Simulation summary

[AFQMC on the volume (with the RPA's size correction and r²SCAN's curve)] InAl(BO₃)₂ (R-3): B0 (AFQMC) = 194 GPa, equilibrium volume V0 from auxiliary-field QMC = 9.08 Å³/atom